{"formula": "gaseous CoO(OH)⁻", "case": "quartet, anion of: hydroxooxocobalt", "xc": "ωB97X-D3(BJ)", "shortest Co–O bond length (central atom to ligand) [Å]": 1.660, "largest Co–O separation between centre and ligand [Å]": 1.849, "θ(O–Co–O) [deg]": 179}
{"formula": "gaseous CoO2⁺", "case": "triplet, rearranged, cation of: cobalt dioxide", "xc": "ωB97X-D3(BJ)", "remark": "lacks the spin-orbit correction", "minimum interatomic separation between Co and O [Å]": 1.928, "θ(O–Co–O) [deg]": 39}